r2SCAN gives DyPd2Si (Pnma) a permittivity at 633 nm (ε1) of 2.5 and a permittivity at 633 nm (ε2) of 23.
r²SCAN+rVV10 predicts that NpH2Cl8 (C2/m) has a theoretical least direct gap of 1.57 eV and a theoretical band gap with spin-orbit coupling of 1.36 eV.
r2SCAN predicts that MgPd₂ (I4/mmm) has an energy of formation of -0.53 eV/atom.
r2SCAN gives Bi₁₆O₂₅ (I4̄2m) an effective density of valence states at 300 K of 1e+20 per cm³, a distance to the next valence band of its spin of 0.17 eV and a distance to the valence top of the other spin of 0.12 eV.